Computed values

According to MS1, WGe₂ in P6₂22 has a heat of formation of 0.09 eV/atom.